Simulation summary

r²SCAN+rVV10 run on amorphous Y2Si2O7, reaction Si-O + NH3 → Si-NH2 + H-O of one molecule with one Si-O bond, at one 1.64 Å bond picked as typical, with the attacked Si bonded to 4 O, and the leaving O to 1 Si and 2 Y at angles of 121° and 128° to the bond (remark: barely checked against measurements; a learned potential made the glass; other bonds change too; probably about 0.2 eV too low, to judge by coupled cluster on molecules; the search is unsure in glasses with a metal; the highest of 4 saddles; the H passes by way of another atom; a higher saddle may lie on the way) finished: energy of the activated complex relative to the free gas and the bare glass = 2.42 eV
HSE06-D3(BJ)//r²SCAN+rVV10 run on silanol-terminated SiO2(101) in the α-cristobalite structure, α_OH = 4.9 OH/nm² (single silanols only), reaction O-Ni(iPr-amd)* + H2 → O-NiH* + HiPr-amd (co-reactant's ligand exchange; following O-H* + Ni(iPr-amd)2 → O-Ni(iPr-amd)* + HiPr-amd; the grafted Ni is bonded to one O and one OH of the surface; iPr-amd = N,N'-diisopropylacetamidinato), surface supercell of 1.63 nm² (remark: r2SCAN+rVV10 missed its lab check on barriers; a spin crossing wasn't calculated; the reference surface isn't in its lowest form; the reference surface relaxed to a lower form; the saddle may be that of another motion) finished: E_TS − E(separated reactants) = 0.62 eV, reverse reaction barrier relative to the adsorbed product state = 1.08 eV, overall activation energy, largest rise from any state to a later one, with desorption included = 1.60 eV
rev-vdW-DF2 on r²SCAN+rVV10 geometries run on vitreous GeSe2, reaction Se-Se + HBr → Se-Br + H-Se of one molecule with one Se-Se bond, bond length 2.35 Å at one typical site, Se under attack bonded to 1 Se and 1 Ge, leaving Se to 1 Se and 1 Ge, inclined 91° to the bond (remark: barely checked against measurements; a learned potential made the glass; probably about 0.2 eV too low, to judge by coupled cluster on molecules; includes a lasting rearrangement of the glass) finished: energy of the activated complex relative to the free gas and the bare glass = 0.70 eV
RPBE//r²SCAN+rVV10 run on clean β2(2×4) reconstruction of InAs(001), reaction AsH2C(CH3)3(g) → AsHC(CH3)3* + H* (dissociative adsorption) at the two atoms of one dimer (bare As and bare As), at a top dimer, A_cell = 2.96 nm² (remark: r2SCAN+rVV10 missed its lab check on barriers) finished: E_TS − E(separated reactants) = 1.29 eV, E_b,rev from an intermediate state = 1.20 eV
PBE0-D3(BJ) on r²SCAN+rVV10 geometries run on vitreous As2Se3, reaction Se-Se + HCl → Se-Cl + H-Se of one molecule with one Se-Se bond, at one 2.35 Å bond picked for a low transition state and for a low product, with the attacked Se bonded to 1 Se and 1 As, and the leaving Se to 1 Se and 1 As at an angle of 92° to the bond (remark: barely checked against measurements; a learned potential made the glass; probably about 0.2 eV too low, to judge by coupled cluster on molecules; the highest of 2 saddles) finished: energy of the activated complex relative to the free gas and the bare glass = 0.70 eV, reaction barrier measured from the molecule's most stable state beside the bond = 0.67 eV
HSE06-D3(BJ)//r²SCAN+rVV10 with a ωB97M-V cluster correction run on Si(100)-(2×1):Cl with one Cl on each dimer atom, etch step (*O)2(*SiCl)SiCl + Cl(g) → (*O)(*SiCl)SiCl2 + *O• (Cl• breaking the Si-O back bond, from the Si side; O inserted in two of its back bonds), cell area 1.18 nm² (remark: r2SCAN+rVV10 missed its lab check on barriers; a lower path may exist; any barrier to the etchant's arrival is left out; its electronic state is in doubt; other bonds change too; semilocal DFT tends to lower or remove radicals' barriers; the saddle covers only a later part of the step; without the halogen atom's spin-orbit coupling) finished: E_TS − E_separated reactants = -0.49 eV
HSE06-D3(BJ)//r²SCAN+rVV10 run on wurtzite ZnO(10-10) surface, hydroxylated to 3.0 terminal OH nm⁻² and 3.0 bridging OH nm⁻², with 3.0 H2O nm⁻², reaction O-H* + Si2Cl6 → O-Si(SiCl3)Cl2* + HCl (first ligand exchange; SiCl3 = trichlorosilyl), surface supercell of 1.34 nm² (remark: r2SCAN+rVV10 missed its lab check on barriers; a barrierless path may exist; a lower path may exist) finished: E_TS − E(separated reactants) = -0.33 eV, E_b,rev from an intermediate state = 1.02 eV, overall activation energy, largest rise from any state to a later one, with desorption included = 0.43 eV
r²SCAN+rVV10 run on hydrogenated amorphous SiC with 42 atomic percent hydrogen (simulated as Si40C44H60), reaction Si-C + H2S → Si-SH + H-C of one molecule with one Si-C bond, one 1.9 Å bond, chosen for its low-lying saddle point, between the attacked Si (bonded to 4 C) and the leaving C (bonded to 4 Si, at 86°, 121° and 122° to the bond) (remark: barely checked against measurements; the glass is a bond-switching model; probably about 0.2 eV too low, to judge by coupled cluster on molecules) finished: energy of the activated complex relative to the free gas and the bare glass = 1.35 eV, reaction barrier measured from the molecule's most stable state beside the bond = 1.05 eV
rev-vdW-DF2 on r²SCAN+rVV10 geometries run on vitreous TiO2, reaction Ti-O + H2S → Ti-SH + H-O of one molecule with one Ti-O bond, for one representative 2.17 Å Ti–O bond, attacked Ti coordinated by 6 O, leaving O by 3 Ti, at 102° and 112° to the breaking bond (remark: barely checked against measurements; a learned potential made the glass; other bonds change too; probably about 0.2 eV too low, to judge by coupled cluster on molecules; the search is unsure in glasses with a metal; the attacked bond doesn't fully break; includes a lasting rearrangement of the glass) finished: energy of the activated complex relative to the free gas and the bare glass = 3.82 eV
r²SCAN+rVV10 run on vitreous GeSe, reaction Ge-Se + NH3 → Ge-NH2 + H-Se of one molecule with one Ge-Se bond, for one 2.43 Å bond between the attacked Ge (bound to 2 Se, 2 Ge) and the leaving Se (bound to 2 Ge, bond angle 94°), selected for a low-energy transition state (remark: barely checked against measurements; a learned potential made the glass; probably about 0.2 eV too low, to judge by coupled cluster on molecules; the highest of 2 saddles) finished: energy of the activated complex relative to the free gas and the bare glass = 1.04 eV, reaction barrier measured from the molecule's most stable state beside the bond = 1.40 eV
PBE0-D3(BJ) on r²SCAN+rVV10 geometries run on vitreous LaAlO3, reaction Al-O + NH3 → Al-NH2 + H-O of one molecule with one Al-O bond, lowest identified by screening such bonds (remark: barely checked against measurements; a learned potential made the glass; probably about 0.2 eV too low, to judge by coupled cluster on molecules; the search is unsure in glasses with a metal) finished: energy of the activated complex relative to the free gas and the bare glass = -0.17 eV
r²SCAN on r²SCAN+rVV10 geometries run on a-SiOCN (11 at.% H, Si40O40N18C10H14 supercell), reaction Si-C + HBr → Si-Br + H-C of one molecule with one Si-C bond, mean of representative bonds, n = 3 (remark: barely checked against measurements; the glass is a bond-switching model; probably about 0.2 eV too low, to judge by coupled cluster on molecules; many such bonds gave no path; at some sites a higher saddle may lie on the way) finished: energy of the activated complex relative to the free gas and the bare glass = 2.19 eV, reaction barrier measured from the molecule's most stable state beside the bond = 2.45 eV
r²SCAN+rVV10 run on OSG (SiCOH) with one methyl group per Si atom (modeled as Si22C22O33H66), reaction Si-CH3 + CH3OH → Si-OCH3 + CH4 of one molecule with one Si-CH3 bond, mean of representative bonds, n = 3 (remark: barely checked against measurements; the glass is a bond-switching model; probably about 0.2 eV too low, to judge by coupled cluster on molecules) finished: energy of the activated complex relative to the free gas and the bare glass = 1.86 eV, reaction barrier measured from the molecule's most stable state beside the bond = 2.07 eV
r²SCAN on r²SCAN+rVV10 geometries run on vitreous GeS2, reaction S-S + H2 → S-H + H-S of one molecule with one S-S bond, at one 2.06 Å bond picked for a low transition state, for a low product and as typical, with the attacked S bonded to 1 S and 1 Ge, and the leaving S to 1 S and 1 Ge at an angle of 101° to the bond (remark: barely checked against measurements; a learned potential made the glass; other bonds change too; probably about 0.2 eV too low, to judge by coupled cluster on molecules) finished: energy of the activated complex relative to the free gas and the bare glass = 2.07 eV, reaction barrier measured from the molecule's most stable state beside the bond = 2.08 eV
rev-vdW-DF2 on r²SCAN+rVV10 geometries run on vitreous Si2N2O, reaction Si-O + H2S → Si-SH + H-O of one molecule with one Si-O bond, scission of a representative 1.61 Å bond, with 1 O and 3 N around the attacked silicon and 2 Si subtending 163° at the leaving oxygen (remark: barely checked against measurements; a learned potential made the glass; other bonds change too; probably about 0.2 eV too low, to judge by coupled cluster on molecules; the highest of 2 saddles; a higher saddle may lie on the way) finished: energy of the activated complex relative to the free gas and the bare glass = 3.39 eV
PBE0-D3(BJ) on r²SCAN+rVV10 geometries run on amorphous CaMgSi2O6, reaction Ca-O + NH3 → Ca-NH2 + H-O of one molecule with one Ca-O bond, mean over 3 typical bonds (remark: barely checked against measurements; a learned potential made the glass; probably about 0.2 eV too low, to judge by coupled cluster on molecules; the search is unsure in glasses with a metal; many such bonds gave no path; at some sites the attacked bond doesn't fully break; at some sites it includes a lasting rearrangement of the glass; at some sites a higher saddle may lie on the way) finished: energy of the activated complex relative to the free gas and the bare glass = 1.86 eV